Calculated properties

## BaCa2P2 (P-3m1), (10-11) surface, 3.6 Å film
vdW-DF2 results
calculated smallest direct gap: 1.166 eV

## SnGeSi (010) surface (Imma), 4.2 Å thick hydrogen-passivated film
HSE06 hybrid DFT results
calculated smallest direct gap: 1.201 eV